First-principles data

| Formula | Space group | Method | D_calc [g cm⁻³] | Average nearest-neighbor distance ⟨dNN⟩ [Å] | Unit-cell edge length a [Å] | Lattice parameter c [Å] | Mean distance d_avg of the 14 nearest atoms from the Pd site [Å] |
|---|---|---|---|---|---|---|---|
| Fe3Co2Pd | P-3m1 | PBEsol | 9.079 | 2.434 | 4.050 | 5.044 | 2.676 |